DFT results

Formula; Space group; Functional; Remark; Energy relative to the P4/mmm (form 1) structure [meV/atom]
Ag1 Bi1 Sr2; Fm-3m; rSCAN; doubtful: it includes the strain energy of another functional's geometry; -122.1